{"formula": "Ni9O10", "sg": "No. 2", "xc": "r²SCAN+U", "elastic constant (C44) [GPa]": 92.0, "elastic constant (C55) [GPa]": 98.6, "elastic constant (C66) [GPa]": 103, "elastic constant (C14) [GPa]": -1.7, "elastic constant (C15) [GPa]": 16.1, "elastic constant (C16) [GPa]": -9.9}
{"formula": "ScHfZn4", "sg": "Pmmm", "xc": "r2SCAN", "elastic constant (C11) [GPa]": 147, "elastic constant (C12) [GPa]": 64.2, "elastic constant (C13) [GPa]": 66.5, "elastic constant (C22) [GPa]": 221, "elastic constant (C23) [GPa]": 50.2, "elastic constant (C33) [GPa]": 214}
{"formula": "MgHfAu4", "sg": "No. 12", "xc": "r2SCAN", "elastic constant (C11) [GPa]": 238, "elastic constant (C12) [GPa]": 112, "elastic constant (C13) [GPa]": 97.2, "elastic constant (C22) [GPa]": 158, "elastic constant (C23) [GPa]": 118, "elastic constant (C33) [GPa]": 172}
{"formula": "Sc3RuGa3Ge2", "sg": "P-62m", "xc": "r2SCAN", "elastic constant (C11) [GPa]": 179, "elastic constant (C12) [GPa]": 54.2, "elastic constant (C13) [GPa]": 78.8, "elastic constant (C33) [GPa]": 203, "elastic constant (C44) [GPa]": 84.3}
{"formula": "C8H6EuNO8", "sg": "No. 2", "xc": "r²SCAN+rVV10", "elastic constant (C44) [GPa]": 13.3, "elastic constant (C55) [GPa]": 13.1, "elastic constant (C66) [GPa]": 12.6, "elastic constant (C14) [GPa]": 4.5, "elastic constant (C15) [GPa]": 7.7, "elastic constant (C16) [GPa]": 7.8}
{"formula": "SrIrF6", "sg": "R-3", "xc": "r2SCAN", "elastic constant (C11) [GPa]": 17.8, "elastic constant (C12) [GPa]": 6.5, "elastic constant (C13) [GPa]": 11.6, "elastic constant (C33) [GPa]": 34.6, "elastic constant (C44) [GPa]": 16.8, "elastic constant (C14) [GPa]": -6.9}
{"formula": "Y2FeCu", "sg": "No. 38", "xc": "r2SCAN", "elastic constant (C44) [GPa]": 33.0, "elastic constant (C55) [GPa]": 34.2, "elastic constant (C66) [GPa]": 35.1}
{"formula": "Y4Au3Sn", "sg": "Pmm2", "xc": "r2SCAN", "elastic constant (C44) [GPa]": 44.4, "elastic constant (C55) [GPa]": 13.9, "elastic constant (C66) [GPa]": 54.7}
{"formula": "Cu2SnS3", "sg": "Cc", "xc": "r2SCAN", "elastic constant (C11) [GPa]": 125, "elastic constant (C12) [GPa]": 54.2, "elastic constant (C13) [GPa]": 47.3, "elastic constant (C22) [GPa]": 122, "elastic constant (C23) [GPa]": 47.6, "elastic constant (C33) [GPa]": 127}
{"formula": "Sc4Mg3Co", "sg": "No. 123", "xc": "r2SCAN", "elastic constant (C11) [GPa]": 116, "elastic constant (C12) [GPa]": 17.0, "elastic constant (C13) [GPa]": 45.5, "elastic constant (C33) [GPa]": 69.0, "elastic constant (C44) [GPa]": 55.7, "elastic constant (C66) [GPa]": 22.4}
{"formula": "TaCo3Zn2", "sg": "Cmmm", "xc": "r2SCAN", "elastic constant (C44) [GPa]": 117, "elastic constant (C55) [GPa]": 114, "elastic constant (C66) [GPa]": 53.2}
{"formula": "FeNi2Zn", "sg": "No. 123", "xc": "r2SCAN", "elastic constant (C11) [GPa]": 263, "elastic constant (C12) [GPa]": 98.2, "elastic constant (C13) [GPa]": 157, "elastic constant (C33) [GPa]": 237, "elastic constant (C44) [GPa]": 119, "elastic constant (C66) [GPa]": 56.7}
{"formula": "Ca2Ni2Ge", "sg": "Fdd2", "xc": "r2SCAN", "elastic constant (C11) [GPa]": 101, "elastic constant (C12) [GPa]": 62.6, "elastic constant (C13) [GPa]": 40.8, "elastic constant (C22) [GPa]": 115, "elastic constant (C23) [GPa]": 44.8, "elastic constant (C33) [GPa]": 102}
{"formula": "La2PdN", "sg": "No. 63", "xc": "r2SCAN", "elastic constant (C44) [GPa]": 43.1, "elastic constant (C55) [GPa]": 40.0, "elastic constant (C66) [GPa]": 30.5}
{"formula": "MnSiO3", "sg": "Pbcn", "xc": "r²SCAN+U", "elastic constant (C44) [GPa]": 60.8, "elastic constant (C55) [GPa]": 39.3, "elastic constant (C66) [GPa]": 47.2}
{"formula": "Ti3MoPd", "sg": "Cmcm", "xc": "r2SCAN", "elastic constant (C11) [GPa]": 249, "elastic constant (C12) [GPa]": 110, "elastic constant (C13) [GPa]": 136, "elastic constant (C22) [GPa]": 265, "elastic constant (C23) [GPa]": 106, "elastic constant (C33) [GPa]": 251}